one adsorbed Ir atom at an A-type step (square microfacet) of Ir(111) with an alternating Ir–Sn step edge was studied in transition-state theory on PBEsol with r2SCAN+rVV10's prefactor (remark: the same calculation in r2SCAN+rVV10 missed its lab check on barriers; the adatom is metastable, as it's lower once it enters or rearranges the surface; the added element's arrangement is assumed; the prefactor is assumed, and may be tenfold off; only a scale, as the barrier is under 3 kT), where its rate per path of descending the step by exchange (25 °C) equals 1.2e+11 s⁻¹, its rate per path of descending the step by exchange (100 °C) equals 2.2e+11 s⁻¹, its rate per path of descending the step by exchange (250 °C) equals 4.2e+11 s⁻¹ and its rate per path of descending the step by exchange (400 °C) equals 6.2e+11 s⁻¹.